{"formula": "ordered NaAlSiTeSe₂.₅S₀.₅", "sg": "P1", "xc": "r2SCAN+rVV10", "volume [Å³/atom]": 28}